Calculated properties

compound	symmetry	method	energy of mixing from CdTe and HgTe in the F-43m structure [meV/atom]
ordered Cd<sub>0.5</sub>Hg<sub>0.5</sub>Te	P-4m2	LDA	3.914
ordered Cd<sub>0.75</sub>Hg<sub>0.25</sub>Te	P-43m	Stillinger-Weber (force field)	0.017